First-principles data

Crystal & Space group & System & Method & Remark & Surface energy [J m-2] \\
\hline
TiPtSi(010) surface & Pnma & 7.6 Å slab & PW91 & doubtful: it includes the strain energy of another functional's geometry & 2.18 \\
Mg4ZnO5(100) surface & C2/m & 8.6 Å slab & DFT-PBEsol & - & 3.08 \\
InGaSb2(11-20) surface & P3m1 & 9.1 Å slab & PBEsol+D3(BJ) & doubtful: it includes the strain energy of another functional's geometry & 0.60 \\
rock-salt YN(001) surface & Fm-3m & 9.7 Å slab & DFT-r2SCAN & - & 1.14 \\